compound & theory & remark & result \\
\hline
the reaction AlCl2* + CuCl* → AlCl3* + Cu* on Al-terminated θ-CuAl2(001) & harmonic transition-state theory on optB88-vdW//rev-vdW-DF2 & the same calculation in rev-vdW-DF2 missed its lab check on barriers & log10 k$_{fwd}$ (s⁻¹ per site, unit coverages) at 200 °C 7.9; log10 k$_{fwd}$ (s⁻¹ per site, unit coverages) at 300 °C 8.8; log10 k$_{fwd}$ (s⁻¹ per site, unit coverages) at 400 °C 9.3 \\
bond scission of adsorbed CH$_3$CN that gives CH$_2$CN* and H* on cobalt (0001) & harmonic transition-state theory on optB88-vdW//rev-vdW-DF2 & the same calculation in rev-vdW-DF2 missed its lab check on barriers & log₁₀ of the forward rate constant k$_f$ (s⁻¹) at 200 °C 4.1; log₁₀ of the forward rate constant k$_f$ (s⁻¹) at 300 °C 5.6; log₁₀ of the forward rate constant k$_f$ (s⁻¹) at 400 °C 6.7; log10 k$_b$ (s⁻¹ per site, unit coverages) at 300 °C 8.3; log10 of the reaction probability per gas-surface collision at 300 °C 0.0 \\
the reaction Ti(N(CH3)2)* + H* → Ti* + HN(CH3)2* on N/Ti-terminated TiN(100) & harmonic transition-state theory on optB88-vdW//rev-vdW-DF2 & the same calculation in rev-vdW-DF2 missed its lab check on barriers; the saddle is only one stage's, and another may be higher; DFT didn't follow the whole path & log10 k$_{fwd}$ (s⁻¹ per site, unit coverages) at 200 °C -2.1; log10 k$_{fwd}$ (s⁻¹ per site, unit coverages) at 300 °C 0.8; log10 k$_{fwd}$ (s⁻¹ per site, unit coverages) at 400 °C 2.8; log10 k$_b$ (s⁻¹ per site, unit coverages) at 300 °C 8.1 \\
dissociation of adsorbed CH$_3$OH into adsorbed CH$_3$ and OH on Si-terminated C49 TiSi$_2$(021) (lattice parameters a < c < b) & harmonic transition-state theory on optB88-vdW//rev-vdW-DF2 & the same calculation in rev-vdW-DF2 missed its lab check on barriers; a structure isn't fully relaxed; a lower path, on which other bonds change too, may exist & log₁₀ of the forward rate constant k$_f$ (s⁻¹) at 200 °C 7.6; log₁₀ of the forward rate constant k$_f$ (s⁻¹) at 300 °C 8.7; log₁₀ of the forward rate constant k$_f$ (s⁻¹) at 400 °C 9.4; log10 k$_b$ (s⁻¹ per site, unit coverages) at 300 °C -10.4; log10 of the reaction probability per gas-surface collision at 300 °C -3.1 \\
reaction O2* → 2 O* on Ni-terminated δ-Ni2Si(100) (axes b < a < c) & harmonic transition-state theory on r²SCAN+rVV10//rev-vdW-DF2 & the same calculation in rev-vdW-DF2 missed its lab check on barriers; it probably has a faster way to split & log₁₀ of the forward rate constant k$_f$ (s⁻¹) at 200 °C 11.4; log₁₀ of the forward rate constant k$_f$ (s⁻¹) at 300 °C 11.7; log₁₀ of the forward rate constant k$_f$ (s⁻¹) at 400 °C 12.0; log10 k$_b$ (s⁻¹ per site, unit coverages) at 300 °C -21.9; log10 of the reaction probability per gas-surface collision at 300 °C 0.0 \\
the reaction Al(CH3)2F* → Al(CH3)2* + F* on Mo(110) & harmonic transition-state theory on rev-vdW-DF2 & this method missed its lab check on barriers; a pose with a barely broken bond is lower & log₁₀ of the forward rate constant k$_f$ (s⁻¹) at 200 °C 7.6; log₁₀ of the forward rate constant k$_f$ (s⁻¹) at 300 °C 8.6; log₁₀ of the forward rate constant k$_f$ (s⁻¹) at 400 °C 9.3 \\
SiCl$_2$F$_2$(ads) → SiCl$_2$F(ads) + F(ads) on NiSi(111) with mixed Ni/Si termination & harmonic transition-state theory on rev-vdW-DF2 & this method missed its lab check on barriers; the saddle is mainly another motion than the bond's breaking & log₁₀ of the forward rate constant k$_f$ (s⁻¹) at 200 °C 4.4; log₁₀ of the forward rate constant k$_f$ (s⁻¹) at 300 °C 5.7; log₁₀ of the forward rate constant k$_f$ (s⁻¹) at 400 °C 6.7; log10 k$_b$ (s⁻¹ per site, unit coverages) at 300 °C -4.3; log10 of the reaction probability per gas-surface collision at 300 °C -7.7 \\
CH$_3$CH$_2$CH$_3$* → CH$_3$CH$_2$CH$_2$* + H* on the Si-terminated (10$\bar{1}$1) surface of hexagonal MoSi$_2$ & harmonic transition-state theory on optB88-vdW//rev-vdW-DF2 & the same calculation in rev-vdW-DF2 missed its lab check on barriers & log₁₀ of the forward rate constant k$_f$ (s⁻¹) at 200 °C -3.4; log₁₀ of the forward rate constant k$_f$ (s⁻¹) at 300 °C -0.8; log₁₀ of the forward rate constant k$_f$ (s⁻¹) at 400 °C 1.0; log10 k$_b$ (s⁻¹ per site, unit coverages) at 300 °C -1.9; log10 of the reaction probability per gas-surface collision at 300 °C -12.5 \\